First-principles data

Crystal, Symmetry, Method, Remark, Result
Sc6Se5(10-1) slab, C2/m, r2SCAN, "on (10−1), with the saddle 0.10 eV below the gas", dissociative adsorption barrier of gas-phase NH3 (r2SCAN) 0.00 eV
MgHgSe2, Pmn2_1, r2SCAN, -, r2SCAN electronic dielectric constant 6.72
Lu2Rh9B6(10-10) slab, P6/mmm, r2SCAN, -, surface energy per unit area 1.99 J/m^2
Ba2MgCl6, P21/c, r2SCAN+rVV10, -, volume per atom 27.4 Å³/atom